* NiCl2(10-14) with a single NiCl2 unit added, reaction Ni* + 2 Cl* + HI(g) → NiClI(g) + HCl(g) at the added Ni atom (originally bonded to 4 Cl), periodic surface cell, 1.44 nm² in area: ωB97M-V//r2SCAN+rVV10 (remark: r2SCAN+rVV10 missed its lab check on which materials etch) net reaction energy per atom removed 1.30 eV
* CH3CH(CH3)NH* → CH3CH(CH3)N* + H*, Al/Cu-terminated η2-CuAl(001), axes b < c < a: harmonic transition-state theory on RPBE//rev-vdW-DF2 log₁₀ of the forward rate constant k_f (s⁻¹) at 200 °C -1.2, log₁₀ of the forward rate constant k_f (s⁻¹) at 300 °C 1.3, log₁₀ of the forward rate constant k_f (s⁻¹) at 400 °C 3.1, log₁₀(k_−1/s⁻¹), reverse step, per site with θ = 1 for each reacting adsorbate, T = 300 °C 7.8
* A-type lanthanum oxide, Mn-for-La substitution (Mn_La), charge +1, spin 3/2, about Cs symmetry, nucleus: Mn with 4 O at 1.76 to 1.83 Å, part of the defect and with the most spin: r2SCAN on HSE06 geometries (remark: not checked against measurements; this charge is never the stable one) nuclear quadrupole coupling constant of ⁵⁵Mn 69.7 MHz
* HfSiO4/Si(001) interface with a nearby oxygen vacancy, 5.6 Å into the amorphous HfSiO4 from interface 1, the upper (001) face of Si against HfSiO4, at a site bonded to 1 Hf + 1 Si, Fermi level at the VBM of Si, against O2 molecules: DFT (r2SCAN) (remark: one site in one model; not checked against measurements) E^f (q = +1) 6.30 eV, E^f (q = 0) 5.84 eV